Computed values

Crystal  Space group  Case  Method  DOS within ~0.2 eV of E$_{F}$ [states/eV per atom]
KCdI3  Pm-3m  at 2 GPa  WC  0.314
Bi₃AlN₄  P4̄3m  -  GGA-PBEsol  0.389